DFT results

When RaVSe3 (Cmc2_1, no. 36) is calculated with r2SCAN+rVV10, the T_Curie is 100 K, the mean-field critical temperature is 164 K, the Weiss constant θ is 164 K, the spin-wave bandwidth is 125 meV, the spin-wave stiffness constant D is 265 meV Å² and the exchange stiffness parameter is 0.82 pJ/m. When Sr2Pt3Zn4Sn (P-4m2, no. 115) is calculated with DFT (r2SCAN), the E_f is -0.67 eV/atom. When K3Cr11S18 (C2/m) is calculated with DFT (r2SCAN), the conduction-band effective mass along b is 3.1 m0, the effective mass of electrons at an angle of 12° to the crystallographic c axis is 4.2 m0 and the CB effective mass me* at 12° from the a* direction is 6.4 m0. When EuSnF7 (P21/c) is calculated with hybrid DFT (HSE06), the calculated energy gap is 5.10 eV. When K3P (P6_3/mmc, no. 194) is calculated with r2SCAN+rVV10, the shortest K–P distance is 3.25 Å. When CaMnNb2N4 (Cmcm, no. 63) is calculated with DFT (r2SCAN), the orbital-resolved DOS at EF for Ca 3d (eV⁻¹ per Ca atom) is 0.008, the orbital-resolved DOS at EF for Mn 3d (eV⁻¹ per Mn atom) is 0.076, the orbital-resolved DOS at EF for Nb 4d (eV⁻¹ per Nb atom) is 0.14 and the orbital-resolved DOS at EF for N 2p (eV⁻¹ per N atom) is 0.025. We ran r2SCAN+SOC on tohdite (Al5O7(OH)) and found that its r2SCAN gap with SOC is 5.92 eV. We ran DFT (r2SCAN) on Sr2AgGa4Al3 (P-4m2, no. 115) and found that its mean atoms-in-molecules (AIM) charge on Sr is 1.35 e, its mean atoms-in-molecules (AIM) charge on Ag is -0.58 e, its mean atoms-in-molecules (AIM) charge on Ga is -1.19 e and its mean atoms-in-molecules (AIM) charge on Al is 0.88 e.